First-principles data

r²SCAN gives a Zn atom (bonded to 4 O; 3.45 Å from the defect) at an O vacancy holding one H (charge +1; as H on metal; the missing O was bonded to 1 In and 3 Zn; nearest metals Zn at 2.0 Å, Zn at 2.2 Å, In at 2.6 Å, Zn at 2.7 Å and Zn at 3.2 Å) in amorphous In-Zn oxide (In:Zn = 1:5) (remark: such values missed their lab check; a learned potential made the glass) a ⁶⁷Zn quadrupole coupling constant (C_Q) of 11.0 MHz and an EFG asymmetry parameter η of 0.20.
LAK on r2SCAN geometries gives a Zn atom (bonded to 4 O; 3.77 Å from the defect) at interstitial H (charge +1; as a hydroxyl; nearest metals Zn at 2.3 Å, Zn at 2.4 Å, In at 2.5 Å, Zn at 2.5 Å and Zn at 2.6 Å) in In-Zn-O in the amorphous phase (In:Zn at. ratio 1:2) (remark: such values missed their lab check; a learned potential made the glass) a ⁶⁷Zn quadrupole coupling constant (C_Q) of 32.4 MHz.